Q: What does DFT-r2SCAN give for NiSnS (Pca21)?
A: The CIELAB lightness L* is 78, the CIE a* is 0.00, the CIELAB b* is 3 and the CIELAB chroma C* is 3.

Task: estimate the DFT-r2SCAN result for La2PdSn4 (Amm2).
Answer: CIELAB lightness L* 76, CIE a* 3, CIELAB b* 5 and CIELAB chroma C* 6

Q: What does DFT-r2SCAN give for Pt9AgGa2 (P4/mmm)?
A: The CIELAB lightness L* is 84, the CIE a* is -3, the CIELAB b* is 3 and the CIELAB chroma C* is 4.

Q: What does DFT-r2SCAN give for intermetallic CaMgAgGa (F$\bar{4}$3m)?
A: The CIELAB lightness L* is 88, the CIE a* is -3, the CIELAB b* is 7 and the CIELAB chroma C* is 8.

Q: What does DFT-r2SCAN give for the scandium ruthenium gallium boride Sc$_{2}$Ru$_{5}$GaB$_{2}$ (P4/mbm)?
A: The CIELAB lightness L* is 69, the CIE a* is 9, the CIELAB b* is -3 and the CIELAB chroma C* is 10.

Task: estimate the DFT-r2SCAN result for intermetallic NiRhCu$_{4}$ (P4/mmm).
Answer: CIELAB lightness L* 84, CIE a* 0.00, CIELAB b* 5 and CIELAB chroma C* 5

Q: What does DFT-r2SCAN give for intermetallic SrIrPdIn$_{2}$ (P4/nmm)?
A: The CIELAB lightness L* is 81, the CIE a* is 1, the CIELAB b* is 4 and the CIELAB chroma C* is 5.

Q: What does DFT-r2SCAN give for intermetallic InGa$_{5}$Al (P4/mmm)?
A: The CIELAB lightness L* is 95, the CIE a* is 0.00, the CIELAB b* is 0.00 and the CIELAB chroma C* is 0.00.

Task: estimate the DFT-r2SCAN result for intermetallic Sc$_{2}$ZrIr (Pnma).
Answer: CIELAB lightness L* 76, CIE a* 1, CIELAB b* 7 and CIELAB chroma C* 7

Q: What does DFT-r2SCAN give for intermetallic Nb$_{2}$V$_{2}$Mo$_{3}$ (C2/m)?
A: The CIELAB lightness L* is 83, the CIE a* is 0.00, the CIELAB b* is 3 and the CIELAB chroma C* is 3.

Task: estimate the DFT-r2SCAN result for the hafnium cobalt silicide HfCo$_{3}$Si$_{2}$ (P6/mmm).
Answer: CIELAB lightness L* 76, CIE a* 1, CIELAB b* -1 and CIELAB chroma C* 2

Q: What does DFT-r2SCAN give for La2In3Si2 (C2/m)?
A: The CIELAB lightness L* is 81, the CIE a* is 0.00, the CIELAB b* is 2 and the CIELAB chroma C* is 2.

Q: What does DFT-r2SCAN give for YMg11Au (C2/m)?
A: The CIELAB lightness L* is 89, the CIE a* is 0.00, the CIELAB b* is -2 and the CIELAB chroma C* is 2.

Task: estimate the DFT-r2SCAN result for MgNi2As2 (C2/m).
Answer: CIELAB lightness L* 74, CIE a* 0.00, CIELAB b* 1 and CIELAB chroma C* 1

Q: What does DFT-r2SCAN give for the calcium palladium platinum boride Ca$_{3}$PdPt$_{6}$B$_{2}$ (R$\bar{3}$m)?
A: The CIELAB lightness L* is 80, the CIE a* is 4, the CIELAB b* is 5 and the CIELAB chroma C* is 7.

Task: estimate the DFT-r2SCAN result for intermetallic NbZn$_{3}$Al$_{3}$ (R$\bar{3}$m).
Answer: CIELAB lightness L* 70, CIE a* 0.00, CIELAB b* -4 and CIELAB chroma C* 4

Task: estimate the DFT-r2SCAN result for the hafnium gold aluminum carbide Hf$_{4}$AuAlC$_{2}$ (P$\bar{6}$m2).
Answer: CIELAB lightness L* 72, CIE a* -1, CIELAB b* 5 and CIELAB chroma C* 5

Q: What does DFT-r2SCAN give for ScTi3Pd12 (P4/mmm)?
A: The CIELAB lightness L* is 84, the CIE a* is 3, the CIELAB b* is 5 and the CIELAB chroma C* is 6.

Task: estimate the DFT-r2SCAN result for intermetallic MnPt$_{5}$Bi (P4/mmm).
Answer: CIELAB lightness L* 85, CIE a* -1, CIELAB b* 1 and CIELAB chroma C* 1

Task: estimate the DFT-r2SCAN result for intermetallic FeAl (Imma).
Answer: CIELAB lightness L* 74, CIE a* 0.00, CIELAB b* 1 and CIELAB chroma C* 1

Q: What does DFT-r2SCAN give for intermetallic Pt$_{2}$Zn (C2/m)?
A: The CIELAB lightness L* is 81, the CIE a* is -1, the CIELAB b* is 0.00 and the CIELAB chroma C* is 1.

Q: What does DFT-r2SCAN give for intermetallic Y$_{2}$MgPt$_{2}$ (P4/mbm)?
A: The CIELAB lightness L* is 77, the CIE a* is 6, the CIELAB b* is 7 and the CIELAB chroma C* is 9.

Task: estimate the r2SCAN+rVV10 result for the lanthanum iridium sulfide La$_{5}$IrS$_{4}$ (I4/mmm).
Answer: CIELAB lightness L* 58, CIE a* 3, CIELAB b* -4 and CIELAB chroma C* 5

Task: estimate the DFT-r2SCAN result for Sr3Au4Zn2Al2 (P-3m1).
Answer: CIELAB lightness L* 80, CIE a* 4, CIELAB b* -3 and CIELAB chroma C* 5

Task: estimate the DFT-r2SCAN result for Sc$_{2}$Ru$_{5}$B$_{2}$As (P4/mbm).
Answer: CIELAB lightness L* 73, CIE a* 3, CIELAB b* 0.00 and CIELAB chroma C* 3

Task: estimate the DFT-r2SCAN result for intermetallic RhPt$_{6}$Cu$_{2}$ (P4$_{2}$/mnm).
Answer: CIELAB lightness L* 88, CIE a* 0.00, CIELAB b* 3 and CIELAB chroma C* 3

Q: What does DFT-r2SCAN give for intermetallic ScZrIrZn (F$\bar{4}$3m)?
A: The CIELAB lightness L* is 69, the CIE a* is 7, the CIELAB b* is 2 and the CIELAB chroma C* is 7.

Q: What does DFT-r2SCAN give for the lanthanum platinum indium germanide La$_{3}$PtIn$_{3}$Ge$_{2}$ (P$\bar{6}$2m)?
A: The CIELAB lightness L* is 77, the CIE a* is 4, the CIELAB b* is 0.00 and the CIELAB chroma C* is 4.

Task: estimate the r2SCAN+rVV10 result for Ca$_{5}$Sb$_{3}$O (I4/mcm).
Answer: CIELAB lightness L* 59, CIE a* 9, CIELAB b* -11 and CIELAB chroma C* 15

Q: What does DFT-r2SCAN give for intermetallic SrMg$_{2}$In$_{4}$Al (R$\bar{3}$m)?
A: The CIELAB lightness L* is 91, the CIE a* is -1, the CIELAB b* is 2 and the CIELAB chroma C* is 2.

Task: estimate the DFT-r2SCAN result for ScZr$_{2}$NiIr$_{2}$Al$_{3}$ (Amm2).
Answer: CIELAB lightness L* 79, CIE a* -5, CIELAB b* 3 and CIELAB chroma C* 6

Task: estimate the r2SCAN+rVV10 result for the silver bismuth tin selenide AgBiSnSe$_{4}$ (Imma).
Answer: CIELAB lightness L* 66, CIE a* -2, CIELAB b* -6 and CIELAB chroma C* 6